Relaxed structures from a DFT study of interstitial O near the interface of amorphous HfO2 on amorphous In2O3

They can include metastable forms and reference structures, such as a clean host or a free molecule. Learned potentials proposed many of the starting structures, and made any amorphous part.

A periodic cell (Hf40In52O159), relaxed in r2SCAN:
251
Lattice="11 0 0 0 11 0 0 0 26.2338" pbc="T T T"
O 10.89 9.501 0.014
Hf 7.72 8.154 0.211
O 5.849 9.485 0.247
Hf 5.556 5.511 0.32
O 9.528 7.161 0.266
O 10.99 4.588 0.405
O 3.875 6.485 0.532
In 9.842 0.243 0.628
O 1.072 0.844 0.566
In 1.798 5.717 0.594
O 7.737 0.88 0.743
O 2.72 3.697 0.991
O 2.801 9.686 1.117
In 5.732 0.361 1.382
In 0.764 2.925 1.413
In 4.337 8.316 1.436
O 3.782 1.287 1.586
O 6.488 7.218 1.647
O 8.667 9.35 1.666
O 9.908 1.998 1.881
In 10.714 8.34 1.906
In 7.929 2.875 2.038
O 5.565 4.631 2.096
O 1.499 7.267 2.093
In 2.125 0.161 2.447
O 6.095 2.037 2.633
In 4.181 3.085 2.691
O 1.006 4.768 2.889
O 8.238 4.727 3.043
O 0.191 10.203 3.07
O 5.618 10.163 3.199
O 1.374 1.964 3.287
In 7.482 9.174 3.328
O 4.251 7.496 3.405
In 6.477 5.947 3.457
In 10.143 5.346 3.616
O 10.007 7.465 3.742
In 2.35 6.446 3.794
In 10.286 1.423 3.902
O 8.244 1.984 4.077
O 3.488 4.516 4.174
O 7.145 7.58 4.506
O 2.676 10.554 4.486
In 6.331 0.944 4.554
O 4.336 2 4.634
O 10.417 3.419 4.742
In 1.558 3.615 4.662
In 4.226 9.038 4.859
O 7.886 10.427 4.931
In 0.788 9.595 5.043
O 2.227 8.048 5.285
O 6.399 5.009 5.417
In 8.287 3.578 5.487
O 1.246 5.591 5.562
O 10.706 0.474 5.688
O 9.218 5.487 5.672
In 8.939 7.517 5.659
In 4.787 3.71 5.808
In 3.194 0.871 6.108
O 5.095 10.678 6.138
O 6.677 2.383 6.203
O 1.822 2.562 6.442
O 10.351 8.893 6.465
O 4.604 7.9 6.645
In 8.986 10.559 6.653
In 10.732 4.932 7.029
In 2.597 6.723 6.993
O 4.146 5.181 7.227
In 5.993 6.314 7.168
O 7.56 7.877 7.19
O 9.604 3.085 7.4
In 0.317 1.584 7.527
O 4.199 2.322 7.457
O 1.877 10.878 7.554
In 5.993 1.352 7.857
In 5.744 9.311 7.858
O 1.542 5.021 8.135
O 7.409 10.767 8.064
O 10.052 6.473 8.296
O 10.126 0.092 8.393
In 2.941 3.599 8.516
O 7.237 5.122 8.619
O 1.669 7.685 8.573
In 0.338 9.246 8.575
O 4.724 10.924 8.979
In 8.236 7.148 9.097
O 5.931 7.625 9.107
In 8.646 3.477 9.314
O 1.512 2.132 9.363
In 2.672 0.288 9.526
O 6.595 2.37 9.598
In 0.658 6.064 9.718
O 9.534 8.843 9.69
O 10.416 4.333 9.906
In 8.638 10.802 9.996
O 3.997 4.194 10.171
In 5.999 4.444 10.24
O 1.331 9.986 10.409
O 9.298 1.814 10.615
In 5.634 0.789 10.847
O 6.701 9.982 10.811
In 0.307 2.876 11.057
O 7.891 7.284 11.198
O 3.543 7.539 11.184
In 5.68 8.018 11.154
O 3.638 0.984 11.287
O 7.819 4.277 11.309
O 1.582 4.79 11.467
O 0.439 7.182 11.451
O 5.657 5.913 11.732
In 3.542 5.543 11.823
In 9.662 8.261 11.816
In 1.959 8.654 11.883
O 9.052 10.279 12.052
O 6.802 1.164 12.482
In 8.29 2.62 12.452
O 0.906 1.576 12.725
O 10.225 3.678 12.847
In 7.623 5.853 12.771
In 2.965 1.956 12.94
O 5.306 3.366 12.948
In 0.197 5.521 12.968
O 3.895 3.782 13.106
O 5.832 8.703 13.173
In 7.211 10.255 13.232
O 0.224 9.046 13.319
O 9.468 6.797 13.42
In 10.403 10.942 13.457
O 3.13 9.047 13.578
O 9.273 1.599 14.042
O 3.961 6.101 14.139
O 7.369 3.651 14.266
O 1.498 4.047 14.259
O 3.67 0.982 14.59
Hf 0.132 2.677 14.607
O 6.591 6.139 14.556
O 8.799 9.395 14.648
O 0.779 6.5 14.742
Hf 4.576 8.081 14.711
Hf 5.374 4.358 14.774
In 2.259 10.394 14.876
Hf 10.455 8.044 15.142
O 6.91 0.384 15.153
O 0.539 0.556 15.152
Hf 2.421 5.542 15.515
Hf 7.953 2.246 15.63
O 9.737 3.65 15.698
O 6.244 8.495 15.829
O 1.211 8.829 15.77
O 3.596 3.893 15.918
O 3.898 9.759 16.105
Hf 4.951 0.634 16.198
O 5.909 2.63 16.236
O 9.209 6.548 16.251
O 3.381 7.2 16.34
Hf 7.155 6.864 16.455
Hf 8.088 10.099 16.492
O 9.168 0.846 16.596
O 0.938 2.458 16.598
O 5.74 5.358 16.693
O 10.038 9.35 16.891
Hf 9.405 4.763 17.304
Hf 0.122 0.794 17.407
O 1.749 5.089 17.374
Hf 2.308 8.521 17.416
O 8.059 3.245 17.497
O 6.273 10.76 17.494
O 3.679 1.192 17.62
Hf 2.589 3.16 17.642
O 7.833 8.386 17.779
O 1.54 10.427 17.882
Hf 6.257 3.999 18
O 0.674 7.504 18.151
O 7.657 5.638 18.254
O 4.416 3.462 18.556
O 10.623 4.471 18.799
Hf 9.929 8.634 18.815
O 8.503 10.394 18.815
O 10.104 1.572 19.045
O 1.518 1.697 18.955
Hf 6.588 9.689 19.129
O 3.191 9.063 19.225
Hf 2.944 0.175 19.372
Hf 1.221 5.845 19.381
O 5.847 7.854 19.387
O 2.148 3.916 19.64
O 3.16 6.302 19.566
O 9.086 7.191 19.901
O 4.983 10.742 19.909
Hf 0.259 2.943 20.138
O 6.152 4.474 20.086
Hf 7.162 6.409 20.215
O 10.518 9.904 20.252
Hf 8.962 0.607 20.428
Hf 4.109 3.678 20.528
Hf 4.046 7.682 20.53
O 7.224 1.801 20.593
O 0.535 7.423 20.673
O 3.682 1.716 20.787
O 7.205 10.243 21.057
O 0.303 4.918 21.195
O 1.946 10.76 21.211
O 9.6 2.494 21.344
O 8.445 5.141 21.295
Hf 5.642 0.783 21.539
O 5.5 6.65 21.522
Hf 0.867 9.107 21.738
Hf 7.469 3.491 21.83
Hf 9.919 6.536 21.843
O 1.108 2.474 21.996
O 3.215 4.731 21.984
O 7.82 7.602 21.986
O 2.805 8.063 22.066
O 5.392 2.855 22.151
O 9.345 0.124 22.373
O 10.031 8.529 22.645
O 4.274 10.927 22.727
Hf 2.489 1.066 22.821
Hf 8.064 9.561 22.882
Hf 1.335 4.449 23.029
O 6.484 4.779 23.208
O 0.648 6.454 23.234
Hf 10.249 1.787 23.286
Hf 6.527 6.797 23.385
O 6.802 0.319 23.511
O 8.227 2.77 23.51
Hf 4.461 4.404 23.618
O 6.18 8.829 23.638
O 0.83 0.595 23.82
O 3.011 2.826 23.815
O 1.174 9.036 23.827
O 9.198 6.288 23.893
O 10.768 3.656 24.008
O 4.598 6.434 23.996
Hf 2.649 7.311 24.026
O 2.52 5.232 24.509
Hf 5.049 10.304 24.534
Hf 10.488 7.873 24.69
O 8.596 9.019 24.8
O 3.155 0.433 24.865
O 3.545 8.918 24.917
O 9.376 1.115 25.017
Hf 7.451 1.77 25.101
In 9.406 4.753 25.322
O 6.91 6.556 25.432
O 4.989 3.892 25.516
O 5.5 1.138 25.574
O 1.294 7.379 25.616
Hf 1.8 10.092 25.561
In 3.551 2.251 25.874
O 7.858 3.591 26.18

A periodic cell (Hf40In52O159, charge +1, net moment 1 μB), relaxed in r2SCAN:
251
Lattice="11 0 0 0 11 0 0 0 26.2338" pbc="T T T"
Hf 7.708 8.149 0.206
Hf 5.622 5.459 0.309
O 9.514 7.184 0.28
O 5.811 9.486 0.279
O 10.945 4.586 0.394
In 1.801 5.674 0.495
O 3.909 6.413 0.498
O 1.022 0.853 0.579
In 9.801 0.247 0.661
O 7.688 0.913 0.762
O 2.675 3.684 0.989
O 2.75 9.686 1.122
In 4.263 8.279 1.329
In 5.679 0.361 1.404
In 0.708 2.922 1.409
O 3.733 1.289 1.6
O 6.5 7.166 1.597
O 8.646 9.395 1.638
O 9.854 2.013 1.927
In 10.727 8.327 1.859
In 7.869 2.886 2.039
O 1.506 7.21 2.018
O 5.572 4.603 2.099
In 2.077 0.166 2.455
O 6.056 2.025 2.664
In 4.164 3.085 2.681
O 0.928 4.72 2.886
O 0.182 10.16 3.043
O 8.157 4.71 3.164
O 5.583 10.201 3.249
O 1.294 1.953 3.305
O 4.285 7.475 3.348
In 7.473 9.268 3.299
In 6.293 6.054 3.444
In 10.1 5.377 3.579
In 2.351 6.432 3.716
O 9.991 7.48 3.694
In 10.229 1.493 3.971
O 8.197 2.019 4.098
O 3.467 4.54 4.127
O 7.088 7.663 4.448
O 2.644 10.581 4.507
In 6.29 0.972 4.601
In 1.563 3.602 4.624
O 4.287 2.033 4.651
In 4.221 9.069 4.799
O 10.381 3.48 4.885
O 7.875 10.464 4.943
In 0.751 9.589 5.01
O 2.225 8.055 5.178
In 8.101 3.752 5.305
O 6.296 5.102 5.393
O 1.257 5.614 5.49
In 8.867 7.587 5.57
O 10.68 0.478 5.711
O 9.162 5.567 5.665
In 4.734 3.734 5.818
In 3.173 0.889 6.138
O 5.065 10.715 6.144
O 6.64 2.47 6.22
O 1.807 2.581 6.426
O 10.316 8.888 6.451
O 4.561 7.95 6.622
In 8.952 10.568 6.68
In 10.748 4.849 6.82
In 2.585 6.744 6.88
O 4.088 5.227 7.184
In 5.933 6.367 7.19
O 7.538 7.924 7.152
O 4.175 2.358 7.487
In 0.3 1.618 7.551
O 1.847 10.919 7.61
O 9.784 3.151 7.652
In 6.009 1.457 7.934
In 5.662 9.399 7.85
O 1.476 5.022 8.072
O 7.372 10.806 8.093
O 10.079 0.125 8.42
O 1.533 7.718 8.373
In 2.915 3.651 8.534
O 9.795 6.005 8.476
In 0.383 9.405 8.529
O 7.173 5.191 8.606
O 4.678 10.972 9.021
In 8.155 7.248 9.06
O 5.914 7.724 9.098
O 1.497 2.164 9.371
In 9.02 4.021 9.405
In 0.615 6.202 9.524
In 2.669 0.358 9.605
O 9.593 8.807 9.627
O 6.48 2.318 9.735
O 4.03 4.441 10.049
In 8.587 10.88 10.025
In 6.063 4.378 10.208
O 1.364 9.951 10.39
O 10.758 4.527 10.516
O 9.349 1.896 10.603
O 6.64 10.044 10.884
In 5.482 0.836 10.957
In 0.343 2.616 11.142
O 7.906 7.351 11.179
O 3.603 7.512 11.208
In 5.709 8.034 11.169
O 7.963 4.35 11.26
O 3.486 1.085 11.42
O 0.633 7.058 11.391
O 5.742 5.869 11.748
In 9.769 8.231 11.701
In 3.653 5.531 11.858
In 2.019 8.651 11.875
O 2.04 4.2 11.961
O 5.472 3.024 12.128
O 9.038 10.23 12.051
In 8.328 2.626 12.412
O 6.842 1.156 12.489
In 0.258 5.323 12.681
In 7.664 5.898 12.741
O 0.856 1.395 12.827
O 10.268 3.552 12.971
In 2.821 2.312 13.056
O 4.665 3.472 13.12
O 5.873 8.636 13.22
O 0.227 8.964 13.192
In 7.212 10.228 13.244
O 9.566 6.727 13.279
In 10.351 10.833 13.549
O 3.132 9.042 13.585
O 9.201 1.522 14.047
O 4.06 5.943 14.123
O 7.223 3.574 14.165
O 1.645 3.706 14.429
O 0.877 6.31 14.479
O 3.628 1.047 14.587
O 6.791 6.107 14.622
Hf 0.08 2.551 14.705
Hf 4.555 8.081 14.749
O 8.921 9.315 14.771
In 2.242 10.434 14.833
Hf 5.497 4.44 14.927
Hf 10.517 7.796 14.937
O 6.913 0.335 15.15
O 0.482 0.476 15.236
Hf 2.441 5.424 15.474
Hf 7.928 2.241 15.611
O 9.659 3.639 15.664
O 1.112 8.753 15.687
O 3.694 3.876 15.925
O 6.168 8.425 15.904
O 3.871 9.744 16.053
Hf 4.934 0.646 16.164
O 9.318 6.534 16.221
O 3.323 7.161 16.244
O 5.931 2.627 16.265
Hf 7.232 6.902 16.498
O 9.129 0.944 16.62
Hf 8.171 10.156 16.566
O 0.852 2.412 16.696
O 5.771 5.405 16.75
O 10.166 9.734 17.189
Hf 9.418 4.733 17.3
O 1.74 5.045 17.323
Hf 2.277 8.515 17.338
Hf 0.071 0.677 17.493
O 8.047 3.252 17.51
O 6.246 10.718 17.466
O 3.693 1.201 17.617
Hf 2.564 3.084 17.643
O 7.997 8.408 17.736
O 1.665 10.426 17.8
Hf 6.274 4.006 18.058
O 0.679 7.48 18.112
O 7.708 5.651 18.263
O 4.41 3.477 18.548
O 10.622 4.459 18.798
Hf 10.009 8.629 18.875
O 8.394 10.458 18.887
O 1.505 1.622 19.008
O 10.071 1.567 19.093
Hf 6.545 9.704 19.136
O 3.2 9.009 19.158
Hf 1.22 5.82 19.35
O 5.874 7.829 19.324
Hf 2.946 0.136 19.359
O 2.125 3.874 19.605
O 3.164 6.235 19.566
O 9.048 7.228 19.946
O 4.96 10.733 19.919
Hf 0.24 2.921 20.143
O 6.154 4.48 20.101
Hf 7.165 6.424 20.232
O 10.531 9.947 20.268
Hf 8.908 0.634 20.465
Hf 4.09 3.677 20.516
Hf 4.033 7.661 20.481
O 7.189 1.827 20.62
O 0.496 7.453 20.598
O 3.686 1.714 20.783
O 7.138 10.252 21.106
O 0.307 4.926 21.173
O 1.969 10.734 21.21
O 8.445 5.144 21.308
O 9.571 2.516 21.381
O 5.487 6.676 21.492
Hf 5.611 0.795 21.553
Hf 0.87 9.101 21.732
Hf 9.914 6.541 21.837
Hf 7.457 3.51 21.86
O 1.091 2.466 21.991
O 3.192 4.724 21.974
O 7.796 7.604 22.021
O 2.798 8.063 22.019
O 5.369 2.874 22.17
O 9.306 0.135 22.405
O 10.02 8.535 22.635
O 4.257 10.937 22.747
Hf 2.464 1.064 22.818
Hf 8.04 9.565 22.894
Hf 1.323 4.449 23.006
O 6.459 4.808 23.205
O 0.686 6.484 23.168
Hf 10.225 1.79 23.311
Hf 6.455 6.83 23.375
O 6.78 0.349 23.557
O 8.21 2.823 23.564
Hf 4.441 4.396 23.606
O 6.152 8.854 23.664
O 0.805 0.598 23.825
O 2.984 2.825 23.808
O 1.174 9.05 23.811
O 9.259 6.284 23.902
O 4.54 6.443 23.939
O 10.767 3.661 24.002
Hf 2.621 7.318 23.989
O 2.487 5.231 24.51
Hf 5.018 10.32 24.553
Hf 10.469 7.884 24.678
O 8.583 9.022 24.8
O 3.123 0.437 24.871
O 3.522 8.91 24.94
O 9.347 1.151 25.057
Hf 7.407 1.775 25.114
In 9.372 4.723 25.294
O 6.905 6.564 25.39
O 4.966 3.875 25.499
O 5.455 1.141 25.605
O 1.269 7.379 25.59
Hf 1.764 10.101 25.554
In 3.513 2.255 25.872
O 7.773 3.656 26.214
O 10.864 9.514 26.23

A periodic cell (Hf40In52O159, charge +1, net moment 1 μB), relaxed in r2SCAN:
251
Lattice="11 0 0 0 11 0 0 0 26.2338" pbc="T T T"
O 10.897 9.518 0.018
O 9.53 7.18 0.25
Hf 7.722 8.216 0.199
O 5.874 9.514 0.219
Hf 5.543 5.535 0.318
O 0.013 4.62 0.406
In 9.852 0.268 0.607
O 1.087 0.843 0.578
In 1.815 5.76 0.589
O 3.894 6.542 0.59
O 7.742 0.918 0.736
O 2.73 3.724 0.997
O 2.84 9.671 1.134
In 5.741 0.378 1.367
In 0.777 2.945 1.419
In 4.419 8.361 1.535
O 3.784 1.297 1.579
O 6.528 7.304 1.719
O 8.682 9.377 1.661
O 9.926 2.017 1.871
In 10.696 8.346 1.918
In 7.937 2.869 2.026
O 5.574 4.655 2.09
O 1.469 7.255 2.138
In 2.145 0.149 2.456
O 6.093 2.048 2.636
In 4.183 3.101 2.676
O 0.988 4.743 2.906
O 8.213 4.684 3.123
O 5.624 10.104 3.124
O 0.214 10.177 3.088
O 1.374 1.942 3.296
In 7.483 9.081 3.308
In 6.441 5.957 3.48
O 4.287 7.468 3.485
In 10.136 5.343 3.627
O 9.908 7.453 3.732
In 2.37 6.432 3.812
In 10.298 1.397 3.886
O 8.258 1.926 4.044
O 3.486 4.52 4.173
In 6.326 0.896 4.501
O 2.697 10.486 4.474
O 4.288 1.996 4.592
O 7.083 7.569 4.602
In 1.568 3.592 4.655
O 10.418 3.397 4.779
O 7.889 10.373 4.883
In 4.278 8.994 4.971
In 0.819 9.551 5.053
In 8.242 3.557 5.405
O 6.372 4.965 5.404
O 2.273 8.007 5.352
O 1.24 5.567 5.569
O 10.712 0.422 5.667
O 9.189 5.449 5.687
In 8.899 7.474 5.706
In 4.782 3.647 5.799
In 3.179 0.839 6.056
O 5.111 10.731 6.056
O 6.665 2.338 6.161
O 1.821 2.539 6.451
O 10.355 8.825 6.461
In 8.995 10.512 6.591
O 4.66 7.901 6.795
In 10.725 4.827 6.976
In 2.594 6.653 7.023
In 5.997 6.223 7.145
O 4.135 5.114 7.226
O 7.567 7.739 7.327
O 9.642 2.965 7.399
In 0.307 1.49 7.498
O 4.207 2.249 7.456
O 1.851 10.827 7.495
In 5.947 1.131 7.7
O 7.429 10.643 7.996
O 1.51 4.938 8.135
In 5.872 9.095 8.158
O 10.056 6.364 8.285
O 10.12 10.968 8.383
In 2.878 3.486 8.451
O 7.267 4.88 8.5
O 1.673 7.594 8.616
In 0.299 9.12 8.556
O 4.623 10.744 8.888
In 8.254 6.878 9.192
O 5.947 7.226 9.237
O 1.452 2.06 9.344
In 8.678 3.288 9.266
In 2.602 0.218 9.479
O 6.564 2.055 9.517
In 0.627 5.97 9.706
O 9.524 8.69 9.74
In 8.632 10.64 9.948
In 5.968 4.099 9.95
O 10.351 4.264 9.96
O 3.983 4.08 10.123
O 6.642 9.691 10.39
O 1.328 9.868 10.368
O 9.301 1.638 10.625
In 5.533 0.476 10.715
In 0.273 2.814 11.06
O 3.586 0.918 11.234
O 7.683 3.981 11.159
In 5.803 7.861 11.211
O 7.995 6.938 11.329
O 1.564 4.634 11.431
O 0.497 7.101 11.448
O 3.63 7.309 11.36
O 5.596 5.651 11.67
In 9.675 8.184 11.838
In 2.015 8.578 11.839
In 3.473 5.268 11.867
O 8.864 10.157 12.108
In 8.06 2.286 12.299
O 6.565 0.855 12.424
O 0.97 1.79 12.76
O 6.177 5.383 12.824
In 3.101 2.066 12.884
O 10.022 3.951 12.883
In 8.315 5.333 12.966
In 0.398 5.546 12.997
O 4.264 3.707 13.11
O 5.82 8.612 13.138
O 0.238 9.082 13.247
O 9.677 6.861 13.535
O 3.123 9.131 13.513
In 7.166 10.126 13.462
In 10.258 10.861 13.554
O 9.263 1.647 13.925
O 7.137 3.356 13.974
O 1.471 4.134 14.298
O 4.13 6.121 14.252
O 3.675 1.022 14.565
Hf 0.116 2.72 14.599
O 1.007 6.637 14.684
Hf 5.409 4.389 14.75
O 7.265 5.747 14.835
Hf 4.462 8.159 14.75
O 8.891 9.432 14.793
In 2.229 10.484 14.795
O 0.501 0.612 15.103
O 6.945 0.426 15.173
Hf 10.548 7.998 15.15
Hf 7.943 2.335 15.592
O 9.636 3.73 15.608
Hf 2.509 5.564 15.573
O 6.209 8.403 15.704
O 1.191 8.954 15.773
O 3.599 3.88 15.902
O 3.88 9.827 16.06
Hf 4.928 0.703 16.189
O 5.915 2.713 16.197
O 3.35 7.292 16.349
O 9.415 6.673 16.39
Hf 7.209 6.902 16.473
O 9.167 1.019 16.557
O 0.884 2.509 16.564
Hf 8.161 10.25 16.608
O 5.645 5.484 16.677
O 10.163 9.745 17.11
Hf 9.401 4.81 17.29
Hf 0.101 0.788 17.427
O 1.765 5.135 17.38
Hf 2.306 8.628 17.43
O 6.225 10.737 17.448
O 8.008 3.328 17.462
O 3.692 1.265 17.612
Hf 2.562 3.172 17.641
O 7.933 8.481 17.727
O 1.637 10.522 17.876
Hf 6.209 4.111 17.966
O 0.696 7.584 18.141
O 7.656 5.704 18.229
O 4.39 3.53 18.543
O 10.619 4.514 18.777
Hf 9.98 8.676 18.849
O 8.398 10.539 18.831
O 1.512 1.749 18.938
O 10.104 1.606 19.049
Hf 6.548 9.753 19.144
O 3.23 9.118 19.226
Hf 2.954 0.237 19.396
Hf 1.219 5.892 19.381
O 5.864 7.893 19.358
O 2.131 3.962 19.637
O 3.158 6.336 19.579
O 9.056 7.252 19.908
O 4.988 10.839 19.899
Hf 0.25 2.993 20.137
O 6.133 4.547 20.063
Hf 7.155 6.463 20.228
O 10.491 9.97 20.262
Hf 8.934 0.681 20.441
Hf 4.096 3.742 20.521
Hf 4.046 7.72 20.533
O 7.207 1.864 20.611
O 0.503 7.5 20.641
O 3.667 1.782 20.794
O 7.172 10.286 21.078
O 0.299 4.983 21.18
O 1.939 10.807 21.2
O 9.589 2.557 21.339
O 8.441 5.189 21.291
O 5.502 6.72 21.531
Hf 5.637 0.847 21.563
Hf 7.461 3.549 21.837
Hf 9.9 6.593 21.844
Hf 0.862 9.162 21.752
O 1.101 2.535 21.991
O 3.207 4.787 21.987
O 7.819 7.644 21.999
O 2.788 8.105 22.048
O 5.379 2.922 22.151
O 9.322 0.184 22.378
O 10.026 8.585 22.647
O 4.26 10.97 22.723
Hf 2.475 1.114 22.828
Hf 8.058 9.612 22.882
Hf 1.322 4.502 23.028
O 6.479 4.831 23.212
O 0.64 6.509 23.228
Hf 10.239 1.844 23.285
Hf 6.533 6.842 23.407
O 6.787 0.373 23.511
O 8.213 2.816 23.507
Hf 4.453 4.444 23.617
O 6.187 8.872 23.645
O 0.809 0.644 23.792
O 3.005 2.866 23.82
O 1.178 9.081 23.828
O 9.182 6.34 23.892
O 10.752 3.718 24.003
O 4.598 6.473 24.009
Hf 2.651 7.353 24.016
O 2.512 5.278 24.513
Hf 5.044 10.342 24.531
Hf 10.491 7.922 24.69
O 8.609 9.077 24.805
O 3.137 0.456 24.868
O 3.555 8.951 24.895
O 9.373 1.17 25.017
Hf 7.447 1.82 25.101
In 9.414 4.823 25.348
O 4.979 3.929 25.515
O 6.897 6.605 25.464
O 5.493 1.178 25.573
O 1.314 7.436 25.621
Hf 1.825 10.085 25.597
In 3.545 2.271 25.874
O 7.861 3.638 26.188

A periodic cell (Hf40In52O159, charge +2), relaxed in r2SCAN:
251
Lattice="11 0 0 0 11 0 0 0 26.2338" pbc="T T T"
O 10.901 9.503 0.02
Hf 7.726 8.205 0.184
O 5.884 9.502 0.217
Hf 5.584 5.506 0.334
O 9.537 7.165 0.251
O 0.035 4.6 0.401
In 1.874 5.712 0.488
In 9.839 0.247 0.601
O 1.09 0.818 0.587
O 3.931 6.517 0.598
O 7.74 0.922 0.735
O 2.728 3.698 1.003
O 2.811 9.601 1.166
In 5.754 0.36 1.367
In 0.774 2.905 1.395
In 4.457 8.347 1.53
O 3.789 1.27 1.579
O 8.684 9.377 1.647
O 6.545 7.281 1.716
O 9.92 1.998 1.87
In 10.689 8.33 1.902
In 7.934 2.87 2.032
O 5.582 4.625 2.109
O 1.428 7.123 2.12
In 2.151 0.128 2.461
O 6.102 2.016 2.653
In 4.187 3.074 2.678
O 0.942 4.739 2.914
O 8.198 4.688 3.123
O 0.23 10.143 3.08
O 5.615 10.065 3.112
O 1.378 1.943 3.283
In 7.495 9.075 3.3
In 6.424 5.958 3.495
O 4.3 7.445 3.485
In 10.1 5.359 3.635
O 9.905 7.462 3.725
In 2.401 6.418 3.824
In 10.294 1.387 3.878
O 8.264 1.954 4.064
O 3.469 4.507 4.157
In 6.323 0.889 4.519
O 2.697 10.482 4.479
O 4.281 1.999 4.594
O 7.088 7.574 4.601
O 10.427 3.397 4.746
In 1.57 3.579 4.66
O 7.904 10.39 4.856
In 4.293 8.993 4.965
In 0.818 9.547 5.059
O 2.274 7.999 5.334
In 8.231 3.567 5.438
O 6.372 4.969 5.421
O 1.247 5.557 5.561
O 10.712 0.423 5.657
O 9.203 5.45 5.692
In 8.89 7.476 5.715
In 4.782 3.643 5.804
O 5.117 10.731 6.047
In 3.182 0.83 6.066
O 6.658 2.337 6.169
O 1.815 2.538 6.447
O 10.348 8.826 6.46
In 8.988 10.518 6.586
O 4.653 7.902 6.792
In 10.74 4.834 6.986
In 2.608 6.665 7.021
O 4.123 5.112 7.213
In 5.985 6.215 7.183
O 7.565 7.735 7.333
O 9.637 2.983 7.378
In 0.305 1.493 7.5
O 4.197 2.246 7.45
O 1.843 10.826 7.496
In 5.946 1.149 7.726
O 7.422 10.653 7.987
O 1.519 4.949 8.135
In 5.866 9.098 8.172
O 10.064 6.353 8.303
O 10.109 10.982 8.372
In 2.888 3.494 8.462
O 7.263 4.878 8.534
O 1.658 7.601 8.601
In 0.298 9.142 8.562
O 4.617 10.755 8.878
In 8.252 6.883 9.195
O 5.925 7.217 9.224
O 1.447 2.07 9.339
In 8.662 3.283 9.264
In 2.599 0.23 9.484
O 6.567 2.073 9.544
In 0.655 5.976 9.721
O 9.526 8.699 9.73
O 10.356 4.265 9.932
In 8.624 10.639 9.945
In 5.98 4.13 10.047
O 3.982 4.087 10.12
O 6.633 9.669 10.366
O 1.321 9.879 10.365
O 9.307 1.64 10.614
In 5.532 0.454 10.717
In 0.277 2.827 11.067
O 3.59 0.917 11.231
O 7.725 3.986 11.19
In 5.798 7.819 11.22
O 7.995 6.947 11.309
O 3.591 7.324 11.337
O 1.569 4.659 11.425
O 0.473 7.112 11.447
O 5.606 5.661 11.667
In 9.651 8.184 11.838
In 1.986 8.592 11.85
In 3.498 5.284 11.868
O 8.844 10.161 12.106
In 8.06 2.26 12.294
O 6.553 0.847 12.423
O 1.005 1.819 12.761
In 3.134 2.076 12.877
O 10.04 3.947 12.865
O 6.177 5.582 12.926
In 8.274 5.307 12.976
In 0.386 5.563 12.994
O 4.294 3.72 13.1
O 5.765 8.659 13.113
O 0.209 9.075 13.24
O 9.646 6.845 13.54
O 3.086 9.139 13.524
In 7.147 10.123 13.466
In 10.236 10.849 13.568
O 9.276 1.651 13.92
O 7.138 3.327 13.951
O 1.46 4.169 14.303
O 4.09 6.14 14.253
O 3.683 1.034 14.566
Hf 0.123 2.722 14.585
Hf 5.437 4.42 14.722
O 0.997 6.661 14.686
Hf 4.446 8.171 14.74
O 8.873 9.434 14.789
In 2.231 10.507 14.811
O 7.337 5.64 14.947
O 0.494 0.613 15.098
Hf 10.513 7.989 15.147
O 6.945 0.436 15.174
Hf 7.946 2.355 15.585
O 9.648 3.73 15.603
Hf 2.505 5.571 15.573
O 6.211 8.388 15.667
O 1.167 8.958 15.776
O 3.588 3.885 15.897
O 3.88 9.838 16.06
Hf 4.934 0.721 16.186
O 5.917 2.733 16.189
O 3.332 7.312 16.347
O 9.427 6.699 16.418
Hf 7.194 6.903 16.489
O 9.167 1.023 16.553
O 0.893 2.51 16.553
Hf 8.153 10.265 16.601
O 5.607 5.513 16.686
O 10.169 9.743 17.089
Hf 9.396 4.816 17.278
Hf 0.1 0.804 17.421
O 1.765 5.144 17.388
Hf 2.309 8.636 17.442
O 6.225 10.739 17.445
O 8.005 3.337 17.461
O 3.699 1.273 17.615
Hf 2.565 3.183 17.634
O 7.925 8.492 17.726
Hf 6.197 4.123 17.949
O 1.641 10.537 17.852
O 7.647 5.71 18.231
O 0.701 7.599 18.156
O 4.386 3.538 18.543
O 10.612 4.519 18.774
Hf 9.971 8.675 18.837
O 8.412 10.54 18.822
O 1.511 1.755 18.936
O 10.103 1.612 19.049
Hf 6.555 9.755 19.141
O 3.224 9.127 19.228
Hf 2.957 0.25 19.389
Hf 1.218 5.894 19.38
O 5.866 7.897 19.353
O 2.128 3.966 19.642
O 3.159 6.336 19.583
O 9.06 7.252 19.906
O 4.99 10.837 19.898
Hf 0.246 2.998 20.133
O 6.132 4.545 20.061
Hf 7.157 6.459 20.222
O 10.495 9.964 20.252
Hf 8.937 0.683 20.441
Hf 4.096 3.752 20.518
Hf 4.051 7.726 20.524
O 7.211 1.862 20.616
O 0.51 7.492 20.654
O 3.675 1.787 20.788
O 7.181 10.289 21.074
O 0.294 4.98 21.188
O 1.939 10.816 21.198
O 9.59 2.558 21.343
O 8.44 5.191 21.291
O 5.503 6.719 21.522
Hf 5.634 0.852 21.554
Hf 0.862 9.167 21.741
Hf 7.463 3.549 21.836
Hf 9.903 6.593 21.84
O 1.1 2.538 21.995
O 3.205 4.787 22
O 7.822 7.644 22
O 2.797 8.119 22.04
O 5.38 2.925 22.154
O 9.331 0.182 22.378
O 10.031 8.583 22.646
O 4.264 10.977 22.727
Hf 2.471 1.111 22.829
Hf 8.064 9.611 22.879
Hf 1.324 4.496 23.024
O 6.482 4.83 23.218
O 0.658 6.51 23.233
Hf 10.242 1.844 23.285
Hf 6.522 6.844 23.394
O 6.795 0.374 23.517
O 8.219 2.825 23.515
Hf 4.463 4.435 23.617
O 6.193 8.873 23.647
O 0.809 0.647 23.798
O 3.011 2.86 23.826
O 1.184 9.084 23.824
O 9.204 6.337 23.893
O 10.762 3.716 24.02
O 4.588 6.472 23.982
Hf 2.661 7.359 23.992
O 2.51 5.274 24.531
Hf 5.049 10.342 24.525
Hf 10.499 7.917 24.681
O 8.621 9.072 24.804
O 3.136 0.439 24.881
O 3.563 8.941 24.899
O 9.374 1.171 25.021
Hf 7.448 1.818 25.095
In 9.41 4.821 25.348
O 4.981 3.923 25.521
O 6.9 6.599 25.452
O 5.495 1.171 25.577
O 1.332 7.446 25.622
Hf 1.833 10.057 25.601
In 3.557 2.255 25.87
O 7.85 3.653 26.2
